Calculated properties

Calculations on Na8SF6 [R-3] with PBEsol yield a mean electron mass of 0.48 m_e.
With LDA, we obtain for Sr2TeH2 [I4/mmm] a mean electron mass of 0.34 m_e.
Calculations on zinc cyanamide (ZnCN2) [R-3m] with PBEsol yield a mean electron mass of 0.69 m_e.
Calculations on NaAcSbH [P-6m2] with WC yield a mean electron mass of 0.26 m_e.
Calculations on BeCu2Br2Cl2 [Fmm2] with r2SCAN+D4 yield a mean electron mass of 0.33 m_e.
With r²SCAN, we obtain for Ca6Bi3IBr2 [C2/m] a mean electron mass of 0.25 m_e.
With HSE06, we obtain for Ba3SrSi2S8 [C2] a mean electron mass of 0.92 m_e.
With mBEEF, we obtain for PbSbNO2 [Ima2] (remark: doubtful: the gap is so narrow that the bands may be inverted) a mean electron mass of 1.10 m_e.